Ba₂MnZn₂As₂O₂ [I4/mmm, #139] by optB88-vdW (remark: doubtful: it includes the strain energy of another functional's geometry) → formation energy from the elements -1.45 eV per atom
AgY2ScC [P4/mmm] by HSE → minimum optical phonon frequency ω_min at the Γ point (imaginary modes negative) 67.11 1/cm